Simulation summary

Calculations on a Mn atom occupying a Ga lattice site neighboring a Ge atom occupying a Ga lattice site (MnGa–GeGa) in hexagonal GaN (charge +1, spin 2, about C1 symmetry, nucleus: Ga with 4 N at 1.93 to 1.98 Å, 3.18 Å from the atom with the most spin) with r2SCAN on HSE06 geometries yield a CQ(⁶⁹Ga) of 10.1 MHz and an atomic spin population (Voronoi partitioning) of 0.009 electrons.

With CCSD(T)//ωB97X-D3(BJ), we obtain for the gas-phase ion-pair formation e⁻ + 4-MeOC6H4NH2 → C7H8NO⁺ (SMILES COc1ccc([NH])cc1) + H⁻ + e⁻ (parent molecule: 4-methoxyaniline) (remark: not checked against measurements) a 0 K thermochemical limit for the reaction of 10.00 eV.